Q: What does r2SCAN+rVV10 give for a surface Ge atom (bonded to H and 3 Ge; 0.7 Å below the adsorbate-free surface's top heavy atom) beside intact adsorbed SiHMe3 on Ge(100)-p(2×2) (clean, buckled dimers) (0.78 nm⁻² coverage)?
A: The internuclear distance of the germanium-hydrogen bond is 1.81 Å, the min. Ge-Ge bond distance is 2.46 Å and the longest Ge-Ge bond distance is 2.57 Å.